NbAu₃SeTe₃ (No. 160) by vdW-DF3-opt2 → electron effective mass m* 0.51 m₀
PdNi₂B (palladium nickel boride) (No. 63) by WC → density of states N(E) averaged over approximately EF ± 0.2 eV 0.642 states/eV per atom